Calculated properties

monoclinic Si8P7N (Cm); r²SCAN (remark: doubtful: the cell and its end members may not have kept one structure); mixing enthalpy with respect to Pnnm SiN and Pnnm SiP 79.30 meV/atom
monoclinic Si2PN (P2/m); MS-B86bl (remark: doubtful: it includes the strain energy of another functional's geometry); mixing enthalpy with respect to Pnnm SiN and Pnnm SiP 246.9 meV/atom